Formula & Case & Method & Aluminum–iodine bond length in the adsorbate [Å] \\
\hline
AlI3 adsorbed on the CO-precovered (8.5 nm⁻²), Al/Ni-terminated NiAl(110) surface & surface cell area 0.94 nm² & rev-vdW-DF2 & 2.50 \\
Al(C2H5)2I adsorbed on Al/Cu-terminated η2-CuAl(001) (axes b < c < a) & - & rev-vdW-DF2 & 2.80 \\